{"formula": "coincidence interface of tetragonal MoSi2(110) with Ti-terminated TiN(111)", "case": "commensurate 4:9 interface supercell, rotated 0.1°, TiN strained 0.9%/0.6%", "xc": "r²SCAN+rVV10", "remark": "not checked against measurements; an idealized interface", "work of cleaving inside the MoSi2, leaving its interfacial layer attached [J/m²]": 4.49}
{"formula": "coincidence interface of tetragonal MoSi2(110) with Ti(0001)", "case": "4:9 coincidence cell, rotation angle 0.1°, Ti strained by 2.8% and 2.5%", "xc": "RPBE", "remark": "not checked against measurements; an idealized interface", "work of cleaving inside the MoSi2, leaving its interfacial layer attached [J/m²]": 3.29}
{"formula": "coincidence interface of tetragonal MoSi2(110) with N-terminated wurtzite AlN(000-1)", "case": "commensurate 4:9 interface supercell, rotated 0.1°, AlN strained -2.8%/-3.1%", "xc": "RPBE", "remark": "not checked against measurements; an idealized interface; a lower structure may exist", "work of cleaving inside the MoSi2, leaving its interfacial layer attached [J/m²]": 2.81}
{"formula": "coincidence interface of tetragonal MoSi2(110) with bcc Ta(110)", "case": "3:7 coincidence cell, rotation angle 24.7°, Ta strained by 1.4% and -3.1%", "xc": "PBEsol", "remark": "not checked against measurements; an idealized interface", "work of cleaving inside the MoSi2, leaving its interfacial layer attached [J/m²]": 4.30}
{"formula": "coincidence interface of tetragonal MoSi2(110) with two sheets of graphene", "case": "near-coincidence match of 4:13 surface cells, in-plane rotation 13.9°, misfit accommodated by straining graphene 2.1% and 1.8%", "xc": "rev-vdW-DF2", "remark": "not checked against measurements; an idealized interface; its electronic or magnetic state is unsure", "work of cleaving inside the MoSi2, leaving its interfacial layer attached [J/m²]": 4.37}